Computed values

| formula | symmetry | system | method | remark | result |
|---|---|---|---|---|---|
| monoclinic HfO2 | No. 14 | substitutional Ba impurity at the Hf site next to a substitutional Ta impurity at the Hf site, total magnetization (μB): 0 for q = +1, 1 for q = 0 | DD-r²SCAN | one charge is never the lowest (negative U); the host also self-traps holes; from an extrapolated curve; such barriers missed their lab check, and real ones can be far lower | classical capture barrier from the configuration-coordinate curves (hole capture at charge 0) 0.10 eV; Marcus capture barrier (hole capture at charge 0) 0.19 eV |
| 3C-SiC | No. 216 | N interstitial, total magnetization (μB): 1 for q = +2, 0 for q = +1 | HISS | the spin is unsure; such barriers missed their lab check, and real ones can be far lower | classical capture barrier from the configuration-coordinate curves (electron capture at charge +2) 1.00 eV; Marcus capture barrier (electron capture at charge +2) 1.08 eV; classical capture barrier from the configuration-coordinate curves (hole capture at charge +1) 0.00 eV; Marcus capture barrier (hole capture at charge +1) 0.00 eV |
| beta-Si3N4 | - | substitutional Ti impurity at the Si site next to a N monovacancy, N site, CN = 3 (Si), d_avg = 1.73 Å, M = 0 μB (q = -1), 1 μB (q = -2), metastable at q = -2 | HISS | such barriers missed their lab check, and real ones can be far lower | classical capture barrier from the configuration-coordinate curves (electron capture at charge -1) 0.76 eV; Marcus capture barrier (electron capture at charge -1) 0.76 eV |
| sapphire (Al2O3) | - | Cu interstitial, total magnetization (μB): 0 for q = +1, 1 for q = 0 | DD-r²SCAN | one charge is never the lowest (negative U); from an extrapolated curve; such barriers missed their lab check, and real ones can be far lower | classical capture barrier from the configuration-coordinate curves (electron capture at charge +1) 0.11 eV; Marcus capture barrier (electron capture at charge +1) 0.10 eV |